Simulation summary

RbKPdCl4 in Pmmm by DFT-PBEsol -> static dielectric constant 5.1
F6 In1 La1 in Fm3̄m, -1% biaxial strain in the (001) plane by DFT-r2SCAN -> static dielectric constant 6.3
RbH in P63/mmc by DFT-PBEsol -> static dielectric constant 7.4
Br1 K2 N3 in P4/mbm by DFT-PBEsol -> static dielectric constant 7.3
Ag1 Au3 Li4 O4 in C2/m by DFT-PBEsol (remark: doubtful) -> static dielectric constant 15.2
mercury(II) molybdate in C2/c, +2.4% uniaxial strain along [100], other dimensions held by DFT-PBEsol -> static dielectric constant 13.7
Ba3 Ca2 S6 Sr1 in Cm by DFT-r2SCAN -> static dielectric constant 12.4
strontium carbonate in R3m by DFT-PBEsol -> static dielectric constant 8.6; vs experimental value: SrCO3 (Pnma): static permittivity 8.85
Br3 Cl1 Cs1 O1 Ta1 in P1 by DFT-PBEsol -> static dielectric constant 8.7
CsCuCdTe2 in Cmme by DFT-r2SCAN -> static dielectric constant 10.1
Al3 As2 Ga2 In1 P4 in C2 by DFT-PBEsol -> static dielectric constant 12.4
Na2 S3 Se1 Sn1 Zn1 in Cm by DFT-r2SCAN -> static dielectric constant 7.2